Calculated properties

Crystal	Symmetry	Method	ħω_p [eV]	Fermi velocity vF (rms) [×10⁵ m/s]	Bulk resistivity × electron mean free path [×10⁻¹⁶ Ω m²]	Minimum plasma energy ħω_p [eV]	ωp,max [eV]	Resistivity scaling figure of merit ρλ for the best axis [×10⁻¹⁶ Ω m²]
La2CeYN4	#10	r2SCAN	3.00	3.79	22.1	2.62	3.21	20.2
CaY2	I4/mmm	r2SCAN	2.38	2.91	27.6	1.68	2.66	22.4
YCuSb2	#129	r2SCAN	5.04	8.61	19.8	2.16	5.98	14.7
Co5Al	#12	r2SCAN	6.15	4.38	8.04	5.91	6.36	6.98
Mg3Rh2Zn4	#12	r2SCAN	4.77	6.20	14.2	4.48	5.20	12.7
NaPd3Ge2	#74	r2SCAN	2.84	5.32	34.8	2.72	3.04	33.8
ScVRu	#63	r2SCAN	3.27	3.22	15.9	2.51	3.89	10.4
La5N4F	#71	r2SCAN	3.81	6.22	21.5	2.99	4.33	17.6
K5TeO6	#12	r2SCAN	0.59	0.54	82.4	0.35	0.74	53.5
Ca3Rh2As2	Pbcm	r2SCAN	2.26	4.00	41.0	0.88	3.36	19.8
Pd12Pt6Sn	#148	r2SCAN	3.07	1.94	12.2	3.01	3.09	12.2
Rh2Ir2Cu	#164	r2SCAN	6.83	4.12	5.07	5.00	7.58	4.37
NaPt2Ga2	#127	r2SCAN	5.41	8.49	15.0	5.39	5.46	14.3
Ca3Ag4In4	#71	r2SCAN	4.39	6.22	17.7	3.83	4.67	16.0
CoRu3	#194	r2SCAN	4.68	3.32	8.15	4.47	5.07	6.98
Pb2CdPtO6	#65	r2SCAN	1.67	3.74	70.9	1.13	2.30	36.8
Ta3As	#15	r2SCAN	1.88	2.13	32.4	1.64	2.12	26.9
Ca3Cu4Sb4	P-3m1	r2SCAN	3.13	5.41	28.7	1.01	3.77	20.0
Ba2Mg16Al	#160	r2SCAN	2.88	4.35	28.2	2.82	2.99	26.1
Li3Mn2HfSe6	#12	r2SCAN	1.48	2.24	54.5	1.31	1.72	42.2
Ba2PtP2	#12	r²SCAN+rVV10	2.31	3.53	38.1	0.87	3.71	16.4
Sc2AuGa	#123	r2SCAN	4.24	5.08	14.5	4.13	4.43	12.6
Y5Ag4Al	#123	r2SCAN	3.62	4.70	18.7	2.47	4.08	15.3
Y3ScIr8	#160	r2SCAN	2.55	2.77	23.7	2.51	2.58	23.3
ScPt4	#74	r2SCAN	4.26	4.23	12.9	2.98	5.35	9.40
Hf3Fe8Ge	#160	r2SCAN	2.30	2.80	28.0	2.24	2.41	26.0
Ti2ReHg	P4/mmm	r2SCAN	3.95	3.84	12.4	3.86	3.99	11.9
Sr2CaAg4Zn3	#115	r2SCAN	4.11	5.37	17.3	3.34	4.45	15.2
Y3Pd4Si4	#71	r2SCAN	4.18	4.80	14.5	3.71	4.65	10.7
ScPd9Ag2	#123	r2SCAN	4.53	3.73	11.6	4.21	4.68	11.0
In3Ga2	#15	r2SCAN	6.48	9.81	12.1	5.70	7.63	9.54
Sc6SnAs2Te3	#12	r2SCAN	3.14	4.61	24.2	2.44	3.59	18.8